We ran harmonic transition-state theory on r2SCAN+rVV10//rev-vdW-DF2 on the reaction Rh(acac)(cod)* → Rh(CH3C(O)CHC(CH2)O)(cod)* + H* on Rh(211) precovered with 7.3 CO per nm² (1.78 nm² cell, acac: acetylacetonate, cod: 1,5-cyclooctadiene) (remark: the same calculation in rev-vdW-DF2 missed its lab check on clean surfaces' barriers; the barrier may be too high, as the path starts above the reactants' lowest state; the slab's lower magnetic state isn't used; may be too fast, as any rise to the separated fragments isn't counted) and found that its log10 k_fwd (s⁻¹) at 200 °C is 7.1, its log10 k_fwd (s⁻¹) at 300 °C is 8.0, its log10 k_fwd (s⁻¹) at 400 °C is 8.6 and its log10 of the reactive sticking probability at 300 °C, assuming no blocking by the layer is 0.0.
We ran harmonic transition-state theory on r2SCAN+rVV10//rev-vdW-DF2 on the reaction Ru(Me-amd)2(CO)2* → Ru(CH3NC(CH3)NCH2)(Me-amd)(CO)2* + H* on Ru(10-15) precovered with 10.6 B per nm² (1.69 nm² cell, Me-amd: N,N'-dimethylacetamidinate) (remark: the same calculation in rev-vdW-DF2 missed its lab check on clean surfaces' barriers; the surface itself rearranges; a bond is so stretched that an adsorbate may be little more than its pieces; the barrier may be far too high, as the path may not begin at the reactant's lowest pose; the search may have missed a lower arrangement of the layer; may be too fast, as any rise to the separated fragments isn't counted) and found that its log10 k_fwd (s⁻¹) at 200 °C is 5.7, its log10 k_fwd (s⁻¹) at 300 °C is 6.8 and its log10 k_fwd (s⁻¹) at 400 °C is 7.6.